Calculated properties

crystal	space group	case	theory	remark	result
amorphous In-Ga-Zn oxide (In:Ga:Zn = 1:4:1)	-	Ga atom (neighbours O at 1.84, 1.85 and 1.85 Å; nearest metal Ga at 3.06 Å; 1.69 Å from the defect) with the most spin in its sphere at an O vacancy with one H 4.3 Å away (charge 0; as H on metal; the missing O was bonded to 3 Ga; the metals nearest to the vacant site are Ga at 1.7 Å, Zn at 2.0 Å, In at 2.1 Å, Ga at 3.1 Å and Zn at 3.4 Å)	DFT (r2SCAN)	not checked against measurements; a learned potential made the glass; this method's Ga and In couplings were 30 to 70% too small in two measured radicals; the isotropic part lacks core polarization; this form is never the stable one in HSE06	Ga-69 isotropic HFCC 1802 MHz; smallest-magnitude ⁶⁹Ga A-tensor principal value 1731 MHz; ⁶⁹Ga hyperfine principal value (intermediate in magnitude) 1734 MHz; ⁶⁹Ga hyperfine tensor eigenvalue of greatest magnitude 1941 MHz
diamond(111) with one H on each top C atom	-	etch step F2(g) → 2 F (near the surface, with no covalent bond to it), with none of the surface's bonds parted, where those two aren't free atoms, but lie 2.0 Å apart as the molecule's anion (the first reaction of F2 near the C-C back bond of (*C)3CH), A_cell = 0.88 nm²	r²SCAN+rVV10	not checked against measurements; a state is metallic, and so sensitive to the k-mesh; the gas has taken charge in one state, which semilocal DFT tends to put too low	reaction energy from separated reactants to product -1.17 eV
HfZrO4	Pc	Sc on Hf's site next to Ta on Hf's site, polar orthorhombic phase, Hf and Zr in alternate (001) planes, charge -1, spin 1/2, about C1 symmetry, nucleus: Sc with 7 O at 2.07 to 2.39 Å, part of the defect, 3.52 Å from the atom with the most spin	hybrid DFT (HSE06)	transition-metal guests' couplings missed their lab check	⁴⁵Sc principal hyperfine coupling constant (smallest in magnitude) 0.04 MHz; principal ⁴⁵Sc hyperfine coupling constant (second largest in magnitude) -0.87 MHz; largest-magnitude principal ⁴⁵Sc HFCC -1.02 MHz; core-polarisation contribution to A_iso(⁴⁵Sc) -0.19 MHz
short-circuited capacitor of (100)-oriented tetragonal HfO2 (space group P42/nmc) with (110)-oriented iridium electrodes	-	8 cation planes, film clamped to the polar phase's lattice, pseudocubic indices, fourfold axis in-plane along the polar phase's long axis, fcc Ir strained to the film, abrupt single-domain model	LDA on r²SCAN+rVV10 geometries	not checked against measurements	absolute value of the out-of-plane field Ez in the film 0.2 MV/cm
AlH(CH3)2 adsorbed on Al-terminated RuAl(100) precovered with 2.5 Me-amd per nm²	-	1.61 nm² cell, Me-amd: N,N'-dimethylacetamidinate	rev-vdW-DF2	this method missed its lab check on clean surfaces	energy of adsorption (negative = exothermic) -1.72 eV
a-HfO2 (6.7 OH/nm²)	-	C atom (in C9H21O3Ti; bonded to 3 H and C; one of 6 alike) of the adsorbed product of the step O-H* + Ti(OiPr)4 → O-Ti(OiPr)3* + iPrOH, adsorbate coverage of 0.84 per nm²	r²SCAN+rVV10	one small patch, and a learned potential made the glass; the product may have lower forms	internuclear distance of the carbon-hydrogen bond 1.09 angstrom; bond length d(C-C) 1.52 angstrom; vertical position with respect to the top non-H surface atom prior to adsorption 3.3 angstrom
α-quartz SiO2	-	gallium dopant on a silicon site complexed with a tin dopant on a silicon site (GaSi–SnSi), charge 0, spin 1/2, about C1 symmetry, nucleus: Si with 4 O at 1.60 to 1.62 Å, 3.79 Å from the atom with the most spin	PBEsol on HSE06 geometries	-	spin-up minus spin-down electron count in the atom's Voronoi cell -0.001 electrons
GaN (gallium nitride)	-	manganese dopant on a gallium site complexed with an interstitial hydrogen atom (Mn_Ga–H_i), charge +1, spin 2, about Cs symmetry, nucleus: H with 1 N at 1.01 Å and 1 Mn at 1.94 Å, part of the defect, 1.94 Å from the atom with the most spin	hybrid DFT (HSE06)	-	¹H isotropic hyperfine coupling constant -5.98 MHz; ¹H anisotropic hyperfine constant b (A∥ = a + 2b) 13.2 MHz; spin-up minus spin-down electron count in the atom's Voronoi cell 0.082 electrons; site-projected net spin of s character (PAW sphere) -0.005 electrons; p-projected spin magnetization within the atom's PAW sphere 0.008 electrons
hydroxylated α-Al2O3(0001), with 15.3 bridging OH per nm², then modified (OH replaced by Br: 0.7 per nm²)	-	recoil ejection of Br from the surface, topmost Br, bonded to 1 surface Al atom, initial velocity along the outward normal, 1.37 nm² supercell, T = 0 K	DFT (r2SCAN)	-	length of the Br-Al bond anchoring it to the surface prior to recoil 2.96 angstrom; q(Br) of the kicked atom (Bader partitioning, before recoil) -0.77 e; avg. Bader charge (bonded Al neighbors, pre-kick) 2.47 e
thermal ALD of ScSi on Sc/Si-terminated ScSi(010) (axes c < a < b) from ScCp2Cl, then Si2H6	-	doses: 10 Pa for 2 s then 100 Pa for 10 s, with 5 s purges	a mean-field microkinetic model on optB88-vdW//rev-vdW-DF2 (worse than guessing on published processes)	this model missed its lab check; the model has no silicide that is richer in Si; the model has no sink for the precursor's carbon, so any that stays limits growth; no growth of ScSi, with solid SiC favoured; that may be false, as this functional puts deposition too far uphill	net Sc GPC at 200 °C 0.00 atoms/nm²; net Sc GPC at 400 °C 0.00 atoms/nm²
monoclinic InGaZnO4 (indium gallium zinc oxide)	P2/m	nitrogen dopant on an oxygen site complexed with a vacant indium site (NO–VIn), Ga and Zn ordered in rows, charge +1, spin 1/2, on the In site with 6 O at a mean 2.19 Å and the O site with 1 Ga and 3 In at a mean 2.15 Å, about C1 symmetry	hybrid DFT (HSE06)	-	N↑ − N↓ summed over all Ga atoms 0.00 electrons; N↑ − N↓ summed over all In atoms 0.02 electrons; N↑ − N↓ summed over all N atoms 0.71 electrons; N↑ − N↓ summed over all O atoms 0.27 electrons; N↑ − N↓ summed over all Zn atoms 0.00 electrons
amorphous In-Zn oxide (In:Zn = 1:2)	-	O atom (bonded to 2 In and 2 Zn; 3.40 Å from the defect) at interstitial H (charge -1; as a hydroxyl; nearest metals Zn at 2.5 Å, In at 2.8 Å, Zn at 2.9 Å, Zn at 3.1 Å and In at 3.1 Å)	DFT (r2SCAN)	such values missed their lab check; a learned potential made the glass; it may ionize in a larger cell; metals trap two of the electrons, and in HSE06 such forms are almost never as stable as charge +1	NQCC C_Q for ¹⁷O -4.05 MHz; asymmetry parameter η of the electric field gradient tensor 0.37
single Fe adatom at a close-packed step of Cu(100)	-	-	RPBE	-	total-energy difference, adatom at the base of the step minus adatom on the terrace -0.418 eV
2×1-reconstructed (100) face of silicon with one hydrogen atom chemisorbed on every dimer atom	-	band of the C-C stretch of CH bonded to two C (mixed with the bend of CH bonded to two C; the highest in wavenumber of 3 such; one mode per cell) at the reacting site after the step Si-H* + CoCp2 → Si-C5H5* + CoH(C5H5), 1.2 nm² per periodic cell	r²SCAN+rVV10	not checked against measurements; the product may have lower forms	IR band intensity per simulation cell (electric field along the surface normal) 0.1 km/mol
pristine (10-10) facet of AlN	-	reaction AsH3(g) → AsH2* + H* (dissociative adsorption; AsH2 goes to the Al atom and H to the N atom) at two bonded surface atoms (bare Al and bare N), A_cell = 1.23 nm²	HSE06-D3(BJ)//r²SCAN+rVV10	its k-points omit Γ, so the gap may be too wide	calculated thin-slab band gap including surface states before the reaction 4.17 eV; highest occupied orbital energy E_HOMO of the unreacted slab (vacuum level at zero) -6.33 eV; slab LUMO energy relative to vacuum before the reaction step -2.16 eV; calculated band gap Eg of the thin slab with surface states at the transition-state geometry 3.87 eV; calculated gap between the highest occupied and lowest unoccupied levels of the thin slab bearing the adsorbed products (surface states included) 3.52 eV
iodine loss from adsorbed CH3CH2I (CH3CH2I* → C2H5* + I*) on the Ru(0001) slab carrying 1.9 preadsorbed C5H4Me groups per nm²	-	slab cell with a surface area of 1.59 nm²	harmonic transition-state theory on optB88-vdW//rev-vdW-DF2	the same calculation in rev-vdW-DF2 missed its lab check on clean surfaces' barriers; further bonds break past the saddle	log₁₀ of the forward rate constant kf (s⁻¹) at 200 °C 12.3; log₁₀ of the forward rate constant kf (s⁻¹) at 300 °C 12.4; log₁₀ of the forward rate constant kf (s⁻¹) at 400 °C 12.4; base-10 logarithm of the per-site reverse rate constant in s⁻¹ at 300 °C and unit coverages -0.8
hexagonal CdSe (cadmium selenide)	P63mc	lithium interstitial at the I2 intrinsic stacking fault on the (0001) plane, q = +1	HSE06 on r²SCAN geometries (VASP)	not checked against measurements; uncertain by about 0.01 eV from the potential step across the fault	minimum segregation energy over sites in the planar fault, for the side of the polar fault on which the defect has the lower energy, negative if bound to the fault -0.178 eV
amorphous multicomponent oxide with In, Ga and Zn cations in a mole ratio of 2:1:3	-	Zn atom (bonded to 4 O; 3.59 Å from the defect) at an O vacancy (charge +2; the missing O was bonded to 3 In and 1 Ga; nearest metals In at 2.2 Å, In at 2.3 Å, In at 2.5 Å, Ga at 2.6 Å and Ga at 3.1 Å)	HSE06 on r²SCAN geometries	such values missed their lab check; a learned potential made the glass; the sign means little, as η is near 1	⁶⁷Zn NMR quadrupolar coupling parameter C_Q 16.7 MHz
Zn(C2H5)F(a) → ZnF(a) + C2H5(a) on the platinum (111) surface	-	-	rev-vdW-DF2	the saddle is mainly another motion than the bond's breaking	zinc-carbon distance in the activated complex (bond being broken) 2.03 angstrom; absolute value of the transition-state imaginary frequency, frozen slab 69 1/cm; net Bader charge of the adsorbate at the transition state 0.11 e; ΔZPE‡ (forward) -0.02 eV
single adatom of Co on Al(111) with one quarter of its top-layer sites taken by Mg	-	-	DFT (PBEsol)	the same calculation in r2SCAN+rVV10 missed its lab check on metal adatoms; the adatom is metastable, as it's lower once it enters or rearranges the surface; functionals disagree on its spin; the added element's arrangement is assumed	adsorption energy relative to the free atom (negative = bound) -4.549 eV
CH2N* → HCN* + H* on the Al-terminated Ni2Al3(10-11) surface	-	-	RPBE//rev-vdW-DF2	-	ETS − EIS, with the adsorbed reactant as initial state 1.31 eV
Co(CH3C(O)CC(CH3)O)(acac)2 adsorbed on Co/Si-terminated CoSi2(110)	-	acac: acetylacetonate	rev-vdW-DF2	this method missed its lab check; some starts fell apart, so it may be short-lived	E_form using solid Co and CH4, H2O and H2 gases as references 13.23 eV
the reaction ZrHCp2Cl* + H* → ZrCp2Cl* + H2* on Al-terminated D023-ZrAl3(110)	-	-	harmonic transition-state theory on optB88-vdW//rev-vdW-DF2	the same calculation in rev-vdW-DF2 missed its lab check on barriers	log10 of the forward rate constant in s⁻¹ at 200 °C, per site at unit coverages 1.1; log10 of the forward rate constant in s⁻¹ at 300 °C, per site at unit coverages 3.2; log10 of the forward rate constant in s⁻¹ at 400 °C, per site at unit coverages 4.7; base-10 logarithm of the per-site reverse rate constant in s⁻¹ at 300 °C and unit coverages 5.7
amorphous Ga-Zn mixed oxide with a molar Ga-to-Zn ratio of 1:5	-	O atom (bonded to 1 Ga and 2 Zn; 2.91 Å from the defect) at an O vacancy holding two H (charge 0; as two H on metals; the missing O was bonded to 1 Ga and 3 Zn; nearest metals Ga at 1.6 Å, Zn at 2.1 Å, Zn at 2.2 Å, Zn at 3.0 Å and Zn at 3.5 Å)	HSE06 on r²SCAN geometries	such values missed their lab check; a learned potential made the glass; includes a lasting rearrangement of the glass	NQCC C_Q for ¹⁷O 5.41 MHz